Calculated properties

When BaSnO3 (space group C2/c) is calculated with DFT-r2SCAN, the ⟨V_Bader⟩(Ba) is 25.1 Å^3, the ⟨V_Bader⟩(Sn) is 10.8 Å^3 and the ⟨V_Bader⟩(O) is 15.8 Å^3.
We ran DFT-r2SCAN on YAuOSe (space group P21) and found that its occupation n_4d per Y atom is 1.3, its occupied Y 4d band center relative to the valence band maximum is -3.89 eV, its occupation n_5d per Au atom is 9.6, its occupied Au 5d band center relative to the valence band maximum is -3.10 eV, its occupation n_2p per O atom is 4.9 and its occupied O 2p band center relative to the valence band maximum is -3.89 eV.
We ran DFT-r2SCAN on cubic Pd3AgB (space group Pm-3m) and found that its reflectivity at 450 nm is 60 %, its reflectivity at 550 nm is 67 %, its reflectivity at 633 nm is 66 % and its reflectivity at 650 nm is 65 %.
We ran DFT-r2SCAN on orthorhombic ordered Hf0.5Zr0.5Si2 (space group Amm2) and found that its absorptive part of the interband relative permittivity at 0.5 eV is 29, its absorptive part of the interband relative permittivity at 0.75 eV is 30, its absorptive part of the interband relative permittivity at 1 eV is 27, its absorptive part of the interband relative permittivity at 1.25 eV is 25, its absorptive part of the interband relative permittivity at 1.5 eV is 22 and its absorptive part of the interband relative permittivity at 2 eV is 24.
When orthorhombic Ba3(BO3)2 (space group Pnnm) is calculated with DFT-r2SCAN, the energy separation ΔE to the next valence band is 0.08 eV.
When rhombohedral CrWF6 (space group R-3) is calculated with r2SCAN+U, the ab-plane hole mass is 8.9 m0 and the hole effective mass along [001] is 5.6 m0.
When orthorhombic K4Br2ClF (space group Imma) is calculated with r2SCAN+rVV10, the occupation n_3p per K atom is 6.0, the occupied K 3p band center relative to the valence band maximum is -11.74 eV, the occupation n_4p per Br atom is 5.8, the occupied Br 4p band center relative to the valence band maximum is -0.75 eV, the occupation n_3p per Cl atom is 5.8 and the occupied Cl 3p band center relative to the valence band maximum is -1.56 eV.
When La2PdGa2 (space group C2/m) is calculated with DFT-r2SCAN, the color coordinate L* is 76, the redness (a*) is -1, the b* value is 4 and the C* is 4.
When trigonal Hg3GeO2F6 (space group P-3m1) is calculated with r2SCAN+rVV10, the ⟨V_Bader⟩(Hg) is 21.8 Å^3, the ⟨V_Bader⟩(Ge) is 5.5 Å^3, the ⟨V_Bader⟩(O) is 15.1 Å^3 and the ⟨V_Bader⟩(F) is 14.6 Å^3.
We ran DFT-r2SCAN on rhombohedral Mg2Ni3Ga2 (space group R-3m) and found that its V_zz at the Mg nucleus is 1.57 ×10²¹ V/m², its asymmetry parameter of the electric field gradient at Mg is 0.00, its magnitude of e²qQ/h at the Mg site is 7.56 MHz, its highest Mg NQR frequency is 2.27 MHz, its V_zz at the Ga nucleus is -8.03 ×10²¹ V/m² and its asymmetry parameter of the electric field gradient at Ga is 0.00.
When hexagonal CrCoGe (space group P6_3/mmc) is calculated with DFT-r2SCAN, the logarithmic volume derivative of the magnetic moment is 1.10 and the modulus of hydrostatic compression is 160 GPa.
When SrYAu2Ga4 (space group Amm2) is calculated with DFT-r2SCAN, the Sr 4d contribution to N(E_F) in states per eV per Sr atom is 0.24, the Y 4d contribution to N(E_F) in states per eV per Y atom is 0.48, the Au 5d contribution to N(E_F) in states per eV per Au atom is 0.058, the Ga 4s contribution to N(E_F) in states per eV per Ga atom is 0.031 and the Ga 4p contribution to N(E_F) in states per eV per Ga atom is 0.17.
We ran DFT-r2SCAN on cubic PdCuAg2 (space group F-43m) and found that its mean Bader charge on palladium atoms is -0.27 e, its mean Bader charge on copper atoms is 0.19 e and its mean Bader charge on silver atoms is 0.04 e.
When triclinic C20H28Cl2CoN8O12 (space group P-1) is calculated with r2SCAN+rVV10, the V_zz at the Co nucleus is -13.4 ×10²¹ V/m², the asymmetry parameter of the electric field gradient at Co is 0.74, the magnitude of e²qQ/h at the Co site is 136 MHz, the highest Co NQR frequency is 27.4 MHz, the V_zz at the Cl nucleus is 0.65 ×10²¹ V/m² and the asymmetry parameter of the electric field gradient at Cl is 0.84.
When Ca2Rh4PtB4 (space group Fmmm) is calculated with DFT-r2SCAN, the color coordinate L* is 77, the redness (a*) is 1, the b* value is 10 and the C* is 10.
When hexagonal Y3PdAl3Sn2 (space group P-62m) is calculated with DFT-r2SCAN, the plasma frequency is 3.17 eV, the r.m.s. Fermi speed is 4.48 ×10⁵ m/s, the ρ_0λ product is 24.3 ×10⁻¹⁶ Ω m², the smallest intraband plasma frequency is 2.69 eV, the ω_p,max is 3.39 eV and the resistivity × MFP along the best axis is 21.3 ×10⁻¹⁶ Ω m².
We ran r2SCAN+U on rhombohedral Cs2U3ReO12 (space group R-3m) and found that its energy above the convex hull is 40 meV per atom and its ρ is 6.68 g/cm³.
When Ca2PdZn4Si3 (space group P-4m2) is calculated with DFT-r2SCAN, the ρ is 4.98 g/cm³.
When tetragonal AgZn2MnSe4 (space group I-42m) is calculated with DFT-r2SCAN, the compression modulus is 58 GPa.
When LiCdPaS4 (space group Imma) is calculated with DFT-r2SCAN, the occupied S 3p band center relative to the valence band maximum is -1.86 eV.
We ran DFT-r2SCAN on tetragonal GaPaS4 (space group I4_1/amd) and found that its average volume per atom is 24.1 Å^3/atom.
We ran r2SCAN+rVV10 shifted to the HSE06 gap on rhombohedral NaPuTeSe (space group R3m) and found that its long-wavelength index of refraction is 2.57, its high-frequency dielectric constant ε_∞ is 6.63, its n at 589 nm is 3.20, its long-wavelength refractive-index anisotropy is 0.347, its birefringence Δn at 589 nm is 1.041 and its energy at which direct absorption first reaches 1 per micrometre is 1.91 eV.
We ran DFT-r2SCAN on rhombohedral Cs2KNp3O12 (space group R-3m) and found that its occupation n_5f per Np atom is 3.5, its occupied Np 5f band center relative to the valence band maximum is -2.21 eV, its occupation n_2p per O atom is 4.4 and its occupied O 2p band center relative to the valence band maximum is -2.35 eV.
When tetragonal Mg4HfPt15 (space group P4/mmm) is calculated with DFT-r2SCAN, the real permittivity ε′ at 633 nm is 4.8 and the imaginary part of the dielectric constant at a wavelength of 633 nm is 27.